Computed values

| crystal | space group | case | functional | remark | ΔE$_{sub}$ [eV] |
|---|---|---|---|---|---|
| Au$_{5}$Ag$_{4}$ | #139 | Hg replacing Au ($\mathrm{Hg_{Au}}$) (next to 4 Ag and 8 Au), 1 out of 15 | r²SCAN | doubtful | 0.30 |
| MgNiP | #129 | Al replacing Mg ($\mathrm{Al_{Mg}}$), 1 out of 16 | r²SCAN | - | 0.58 |
| MgHg$_{2}$ZnS$_{4}$ | #160 | Au replacing Zn ($\mathrm{Au_{Zn}}$), 1 out of 4 | GGA-PBEsol | - | 2.33 |
| NbCoB$_{2}$ | #62 | Zn replacing Co ($\mathrm{Zn_{Co}}$), 1 out of 8 | r²SCAN | - | 1.26 |
| Ca$_{2}$MgO$_{3}$ | #164 | S replacing O ($\mathrm{S_{O}}$) (next to 3 Ca and 3 Mg), 1 out of 12 | LDA | doubtful: it includes the strain energy of another functional's geometry | 3.70 |
| zeta′-Au$_{5}$Sn | - | Hf replacing Au ($\mathrm{Hf_{Au}}$) (next to 10 Au and 2 Sn), 1 out of 20 | HSE | doubtful | -1.06 |
| Zr8Ni3Au | C222 | Cu substituting for Ni (site 1 of 3), 1 in 9 | r²SCAN | - | 0.60 |
| ZrTaN$_{3}$ | #62 | Hf replacing Ta ($\mathrm{Hf_{Ta}}$), 1 out of 8 | r²SCAN | doubtful | 0.01 |
| CaCrF6 | R-3 | Zn substituting for Ca, 1 in 4 | HSE | doubtful: it includes the strain energy of another functional's geometry | 5.40 |
| TiPd$_{2}$ | #139 | Cu replacing Ti ($\mathrm{Cu_{Ti}}$), 1 out of 9 | r²SCAN | - | 1.72 |
| Lu$_{3}$Au$_{3}$Sb$_{4}$ | #220 | P replacing Sb ($\mathrm{P_{Sb}}$), 1 out of 16 | MACE-MPA-0 (machine-learned potential) | - | 0.27 |
| TaNi | #194 | Pd replacing Ni ($\mathrm{Pd_{Ni}}$), 1 out of 18 | GGA-PBEsol | - | 0.22 |